Computed values

compound & space group & functional & remark & E_mix (ref. TiSi3O8 and TiSn3O8, both P3m1) [meV per atom] \\
\hline
TiSn2SiO8 & P3m1, no. 156 & rigid-ion Morse (force field) & doubtful: the cell and its end members may not have kept one structure & 6.251 \\